First-principles data

| Formula | Space group | Case | Method | Remark | Result |
|---|---|---|---|---|---|
| amorphous phase of In-Ga-Zn-O with 10:1:1 cation stoichiometry | - | Ga atom (bonded to 5 O at 1.83 to 2.13 Å), non-defective cell, melt-quench realization 7 | r2SCAN with semicore states | such values missed their lab check; a learned potential made the glass; the sign means little, as η is near 1 | quadrupole coupling C_Q of ⁷¹Ga 17.9 MHz |
| CHOH* dissociation to COH* + H* at the (100) surface of iridium | - | - | optB88-vdW//rev-vdW-DF2 | the same calculation in rev-vdW-DF2 missed its lab check | activation barrier from the adsorbed reactant 0.56 eV |
| bulk ScF₃ crystal | Pm-3m | etch reaction ScF3(s) + THF(g) → ScF3(THF)(g) | ωB97M-V//r2SCAN+rVV10 | only r2SCAN+rVV10 has a lab check's verdict | overall reaction energy per atom removed 2.27 eV |
| amorphous phase of In-Ga-Zn-O with 2:3:1 cation stoichiometry | - | In atom (bonded to 7 O; to 6 O without the defect; 3.39 Å from the defect) at interstitial H (charge +1; as a hydroxyl; nearest metals Ga at 2.5 Å, In at 2.6 Å, In at 2.8 Å, In at 2.8 Å and In at 3.1 Å) | HSE06 on r2SCAN geometries | such values missed their lab check, which had only other elements; a learned potential made the glass | quadrupole coupling C_Q of ¹¹⁵In 164 MHz |
| near-interfacial P_Si defect with H incorporated in Si₄O₅N₂-on-Si(001) | - | distance from interface 1 into the Si: 3.5 Å | r²SCAN | one site in one model; not checked against measurements | binding energy (positive if bound) relative to a free H atom (charge +1 before and after) 1.10 eV |
| tetragonal Pt₂Si | I4/mmm | free-standing [001] NW (diameter 0.63 nm), longitudinal transport at 300 K, one 12-atom Pt₈Si₄ unit per period | PBEsol on rescaled r2SCAN geometries | not checked against measurements | ballistic conductance (Fermi level shifted by -0.2 eV) 1.90 G₀; ballistic conductance (Fermi level shifted by -0.1 eV) 2.10 G₀; ballistic conductance (Fermi level shifted by +0.1 eV) 2.92 G₀; ballistic conductance (Fermi level shifted by +0.2 eV) 2.32 G₀ |
| ferroelectric orthorhombic HfO₂ | - | N dopant on an O site paired with a Ta dopant on a Hf site, charge 0, at a 4-fold site of O, C1 symmetry, atom: the defect's N, with 1 Ta, 3 Hf and 4 O as neighbours | r²SCAN | - | single-atom (Einstein) wavenumber (stiffest axis, with all other atoms held) 714 cm-1; single-atom (Einstein) wavenumber (middle axis, with all other atoms held) 626 cm-1; single-atom (Einstein) wavenumber (softest axis, with all other atoms held) 531 cm-1 |
| gaseous Cr(PF3)3 | - | name: tris(trifluorophosphine)chromium | binary-encounter-Bethe (BEB) theory on G0W0 levels//ωB97X-D3(BJ) | not checked against measurements; a ground state's spin is unsure | electron-impact ionization rate coefficient (Maxwellian electrons, kT = 2 eV) 7.8e-16 m³/s; electron-impact ionization rate coefficient (Maxwellian electrons, kT = 3 eV) 4.3e-15 m³/s; electron-impact ionization rate coefficient (Maxwellian electrons, kT = 5 eV) 2.3e-14 m³/s; electron-impact ionization rate coefficient (Maxwellian electrons, kT = 10 eV) 1.2e-13 m³/s |